Simulation summary

crystal  symmetry  functional  ΔHf [eV/atom]
Ga2AsN  Cm  DFT (PBEsol)  -0.3